| Compound | Space group | Theory | Result | observed |
|---|---|---|---|---|
| half-Heusler TaCoSn | - | HSEsol | theoretical VBM–CBM gap 1.54 eV | - |
| MoAlN2 | P3m1, #156 | PBEsol | DOS near E_F (about ±0.2 eV) 0.738 states/eV per atom; avg. Fermi velocity v_F 2.359 10⁵ m/s; modulus of rigidity (Hill average) 78.41 GPa; aggregate Young's modulus Y (VRH) 210.8 GPa; second-order elastic constant C11 304.7 GPa; second-order elastic constant C12 149.0 GPa | - |
| body-centered cubic metallic lithium | - | PBEsol | highest Gamma-point phonon wavenumber of the calculated cell 337.0 cm-1; VRH Poisson's ratio 0.363 | Poisson's ratio 0.359 (bcc) |
| InSb (indium monoantimonide) | - | r2SCANh | theoretical smallest valence-to-conduction band gap at the same k-point 0.581 eV | band gap 0.18 eV (zincblende, 298 K) |